* bare α-quartz SiO2(0001), closed by siloxane bridges, recoil ejection of O from the surface, kick 50° from the outward normal at a random open azimuth to the O atom, which has 2 O-Si bonds to the surface and is outermost, 1.44 nm² cell at 0 K, one trajectory after a recoil of 12.07 eV: r2SCAN molecular dynamics magnetization integrated over the atomic spheres of the O at 6.94 fs 0.00 μB, magnetization integrated over the atomic spheres of the O at 17.83 fs 0.10 μB, magnetization integrated over the atomic spheres of the O at 35.72 fs 1.35 μB, magnetization integrated over the atomic spheres of the O at 53.55 fs 1.50 μB, magnetization integrated over the atomic spheres of the O at 71.55 fs 1.57 μB
* Si(100)-(2×1), with one Cl on each dimer atom, C atom (in C7H6O; bonded to H, O and C, and to Si of the surface) of reacted benzaldehyde (inserted into a surface Si-Si bond), coverage 0.85 per nm²: r2SCAN ΔSCF on r2SCAN+rVV10 geometries (remark: not checked against measurements; other products may be lower) core-level C 1s binding-energy shift (relative to C bonded to H, O and C in gaseous benzaldehyde) -2.05 eV, initial-state part of the C 1s shift (relative to C bonded to H, O and C in gaseous benzaldehyde) 0.33 eV, final-state (screening) part of the C 1s shift (relative to C bonded to H, O and C in gaseous benzaldehyde) -2.38 eV
* Sc in place of one Al atom 4.9 Å below the Al/Sc-terminated Al3Sc(111) surface: rev-vdW-DF2 (remark: this method missed its lab check on pure metals) substitution energy of Sc for Al relative to bulk Sc and bulk Al 0.75 eV
* HfSiO4 (space group I41/amd), F on O's site next to interstitial H, in its lowest form at each charge: DFT-HSE06 (remark: the pair may not be bound; not checked against measurements) charge-state transition level (+2/0) referenced to the VBM 3.95 eV, ∂(ε(+2/0) − E_VBM)/∂P -4 meV/GPa, pressure coefficient of EC − ε(+2/0) 28 meV/GPa
* InSb (space group No. 216), substitutional Ca on the In site at the (111) intrinsic stacking fault, charge -1: HSE06 on r2SCAN geometries (VASP) (remark: not checked against measurements; uncertain by about 0.005 eV from the potential step across the fault) dopant segregation energy at the site closest to the fault plane, taken from the side of the polar fault with the lower dopant energy, negative values meaning segregation is favored -0.080 eV
* gaseous ZnMe(hfac)⁻, doublet, anion of: (hexafluoroacetylacetonato)(methyl)zinc: ωB97X-D3(BJ) center-to-ligand Zn-C separation 1.973 Å, center-to-ligand Zn-O separation 1.929 Å, angle between the Zn–C and Zn–O bonds 130 °, angle O-Zn-O 100 °
* tetragonal (P42/nmc) ZrO2 with Sc on 12.5% of the cation sites and Ta on 12.5% of the cation sites, stress-free, one quasi-random Zr24Sc4Ta4O64 cell: DFT-PBEsol (remark: not checked against measurements) mean electronic dielectric constant 5.57
* a bilayer of α-In2Se3 (fourfold side down) on α-In2Se3 (fourfold side up) in AcBbA CbBaC stacking, sites lettered from the bottom, anions in capitals: rev-vdW-DF2 (remark: not checked against measurements) calculated band gap 0.44 eV
* Al2Fe3Si4 (space group No. 63), r2SCAN structure, axes a < c < b: LAK + Boltzmann transport with a constant mean free path (remark: not checked against measurements) transverse ordinary magnetoresistance Δρ/ρ0 (three-axis mean, B × mean free path = 100 T·nm) 0.50 %, transverse ordinary magnetoresistance Δρ/ρ0 (three-axis mean, B × mean free path = 1000 T·nm) 34 %, orbital LMR at B × MFP = 100 T nm (mean of three axes) 0.12 %, orbital LMR at B × MFP = 1000 T nm (mean of three axes) 4.4 %
* amorphous InGaZnO4 (a-InGaZnO4), In atom (bonded to 5 O; to 6 O without the defect; 2.47 Å from the defect) at an O vacancy holding one H (charge -1; as H on metal; the missing O was bonded to 3 In and 1 Zn; nearest metals Zn at 1.6 Å, In at 2.0 Å, In at 2.3 Å, In at 2.5 Å and Ga at 3.6 Å): HSE06 on r2SCAN geometries (remark: such values missed their lab check, which had only other elements; a learned potential made the glass; metals trap two of the electrons, and in HSE06 such forms are almost never as stable as charge +1) ¹¹⁵In NQCC (C_Q) -222 MHz
* amorphous TiO2 with 4.1 OH per nm², HfCl4 adsorbed on a full inhibitor layer of aniline (bound by aniline + OH* → C6H6N* + H2O; 2.7 per nm²), less one molecule per cell,, 1.46 nm² cell: r2SCAN+rVV10 (remark: one patch of a glass that a learned potential made) closest Cl···Ti contact, Cl of the molecule to Ti of the surface 2.58 Å, shortest Hf–N distance between the molecule and an inhibitor (Hf in the molecule, N in the inhibitor) 2.30 Å, closest Hf···O contact, Hf of the molecule to O of the surface 2.15 Å, elevation of the precursor's Hf above the highest non-hydrogen atom of the undisturbed layer -2.5 Å, net Bader charge of the adsorbed molecule -0.10 e
* tetragonal (P4mm) PbTiO3(001) sandwiched between SrO-terminated SrRuO3(001) electrodes under short-circuit conditions, 17 cation planes thick, ending in TiO2, cubic perovskite SrRuO3 strained to fit the film, abrupt single-domain model, with Hf in place of all the outermost cations at its top interface: r2SCAN+rVV10 (remark: not checked against measurements; sensitive to spin; a band edge is near the Fermi level in r2SCAN+rVV10, so carriers may spill into the film; carriers spilled into the film in r2SCAN+rVV10, so barriers and fields reflect a pinned band edge, not the interface; such voltages were far off in lab checks, mostly with the wrong sign) V_built-in (top-electrode minus bottom-electrode electron barrier, zero electric displacement) -0.11 V
* OH-terminated amorphous HfO2 (6.7 OH nm⁻²), reaction [C6H5S]* + HfCp(NMe2)3 → NMe2* + [C6H5S]Hf(C5H5)(NMe2)2 (HfCp(NMe2)3 = (cyclopentadienyl)tris(dimethylamido)hafnium) at a full inhibitor layer of benzenethiol (bound by PhSH + OH* → C6H5S* + H2O; 4.2 per nm²), less one molecule per cell,, 1.19 nm² cell: HSE06-D3(BJ)//r2SCAN+rVV10 (remark: not checked against measurements; one patch of a glass that a learned potential made) adsorbed-product state energy with respect to the isolated reactants -0.62 eV, reaction energy to the fully separated products, referenced to the separated reactants 0.08 eV
* clean RuAl(110), Si atom (in C3H9OSi; bonded to O and 3 C) of reacted SiMe3(OMe) (split into C3H9OSi (on Al and Ru) and CH3 (on Al and Ru)), coverage 1.00 per nm²: PBEsol ΔSCF on r2SCAN+rVV10 geometries (remark: its lab check passed, but had no case like this; other products may be lower) BE(Si 2p3/2) relative to the Fermi edge with single-line experimental calibration 100.96 eV
* otherwise H-terminated Ge(001)-2×1 with +1.5% in-plane strain, reaction Cl* + H* → HCl(g) (recombinative desorption) with one atom from each of two neighbouring top atoms that aren't dimerised (GeH-Cl and GeH-H), 2.64 nm² cell: r2SCAN+rVV10 (remark: not checked against measurements) energy change of reaction, final state = separated products 0.59 eV, ΔE(ads. products), pre-desorption reaction energy 0.43 eV, desorption energy of the gaseous product 0.16 eV
* cleavage of the SiClBr2–Br bond in gas-phase SiClBr3: ωB97M-V//ωB97X-D3(BJ) (remark: not checked against measurements) bond dissociation energy (BDE) at 0 K 3.80 eV